First-principles data

r²SCAN+rVV10 gives the reaction C3H9Si* → CH3* + C2H6Si* at a full inhibitor layer of (dimethylamino)trimethylsilane (bound by SiMe3(NMe2) → SiC3H9* + C2H6N*; 1.1 per nm²) on (2×2) oxygen-covered Ru(0001) surface (¼ ML in threefold hcp sites) (slab cell with a surface area of 1.76 nm²) a Si-C distance at the transition state (a bond that the reaction breaks) of 2.03 Å, a lower bound on the transition state's imaginary frequency of 162 cm-1 and a zero-point correction to the activation barrier of -0.06 eV.